DFT results

- Mg2CdO3 [P-3m1], -1.6% biaxial strain in the (10-10) plane: mBEEF energy relative to the unstrained structure 6.026 meV/atom, mean in-plane stress σ∥ (positive = tensile) -5.495 GPa
- alpha-Sn [Fd-3m, #227], uniaxial strain ε = -2% along [110]: GFN1-xTB (tight binding) energy relative to the unstrained structure 2.392 meV/atom, applied uniaxial stress (σ > 0 for tension) -1.142 GPa
- CdPb2S3 [Immm, #71], (001) biaxial strain, ε = -1.6%: WC energy relative to the unstrained structure 4.720 meV/atom, mean in-plane stress σ∥ (positive = tensile) -1.995 GPa
- Al2GeSe [I-42d, #122], (001) biaxial strain, ε = +2%: r2SCAN meta-GGA energy relative to the unstrained structure 5.683 meV/atom, mean in-plane stress σ∥ (positive = tensile) 1.874 GPa